Simulation summary

We ran DFT-r2SCAN on HfFe$_2$N$_2$ (P$\bar{3}$m1) and found that its ΔH$_f$ is -0.71 eV/atom.